DFT results

With r2SCAN on r2SCAN+rVV10 geometries, we obtain for a surface Mo atom (bonded to 10 Mo, and to Cl of the adsorbate; 0.1 Å above the adsorbate-free surface's top heavy atom; one of 8 alike) beside the adsorbed product of the step TiCl2* → TiCl* + Cl* (earlier: TiCl4 dissociates at its bond to Cl, then the fragment gives Cl to the face) on bare (110)-oriented molybdenum surface (0.89 nm⁻² coverage) (remark: the product may have lower forms) a Bader charge of Mo (ground state) of 0.14 e, a Bader charge of Mo (with the core hole, counting its charge) of -0.29 e and a range of the initial-state Mo 3d5/2 shifts over the like atoms (highest less lowest) of 0.06 eV.